Simulation summary

r2SCAN meta-GGA predicts that La$_{2}$Ta$_{2}$O$_{7}$Cl$_{2}$ in No. 12 has a magnetization M of 0.00 μB per atom.
r²SCAN+rVV10 predicts that Ho$_{2}$SiI$_{2}$ in No. 166 (remark: 4f moments left out) has a magnetization M of 0.00 μB per atom.
r2SCAN meta-GGA predicts that Cu$_{3}$In in No. 194 has a magnetization M of 0.00 μB per atom.
r2SCAN meta-GGA gives Fe$_{3}$Ir$_{13}$ in No. 38 a magnetization M of 0.00 μB per atom.